Computed values

crystal  space group  system  theory  remark  result
ordered Mg0.75Zn0.25O  Pmmm, #47  +1% isotropic strain within the (100) plane  DFT (PBEsol)  -  min. optical phonon freq. at Γ (imag. as negative) 145.6 cm-1; mean clamped-ion dielectric constant 3.656; zero-frequency electronic refractive index (directional average) 1.912
Sc2Ti2O7  Fd-3m  -  DFT (PBEsol)  -  E_form -3.30 eV per atom
TiRuAl5  P4/mmm, #123  -2% isotropic strain within the (001) plane  DFT (PBEsol)  -  calculated E_g 0.00 eV
MgMnSi  P4/nmm, #129  -  hybrid DFT (HSE06)  -  density of electronic states g(E) within roughly 0.2 eV on either side of the Fermi level 0.287 states/eV per atom; degree of spin polarisation around E_F -17.16 %; maximum spin magnetic moment on a single atom 4.147 Bohr magnetons
half-Heusler YNiBi  -  +1% isotropic strain within the (001) plane  DFT (r2SCAN)  -  D_calc 8.689 g cm⁻³; average nearest-neighbor distance 2.808 Å; shortest Bi nearest-neighbour distance 2.808 Å; maximum first-shell bond length around bismuth 2.808 Å; out-of-plane strain ε_⊥ for the (001) orientation -0.445 %
vacancy-ordered double perovskite Rb2SeBr6  Fm-3m  +1.2% uniaxial strain along [111]  DFT (PBEsol)  -  strain energy 0.274 meV atom⁻¹; tension-positive uniaxial stress 0.256 GPa
BaPbHgO2I2  Cm, #8  -  DFT (PBEsol)  without LO-TO splitting  highest phonon wavenumber at q = 0 (without LO–TO splitting) 532 cm-1
Sc4SnAsTe2  P2/m  -  PET-OMat-S (machine-learned potential)  -  E_form -1.08 eV per atom
Ta8NbV5  Pm, #6  uniaxially strained by -1% along [100]  DFT (PBEsol)  -  density of electronic states g(E) within roughly 0.4 eV on either side of the Fermi level 1.450 states/eV per atom; strain energy 0.667 meV atom⁻¹; tension-positive uniaxial stress -1.341 GPa
Ti2WAl  P4/mmm  -  SCAN  -  volume per atom 15.9 Å3/atom
AlTaNi2  P4/mmm  -  mBEEF  -  volume per atom 12.6 Å3/atom
ordered Cd0.5Hg0.25Mg0.25Te  Cm, #8  -  hybrid DFT (HSE06)  -  calculated direct gap E_g,dir 1.326 eV; direction-averaged hole mass m_h (harmonic mean) 0.230 m_e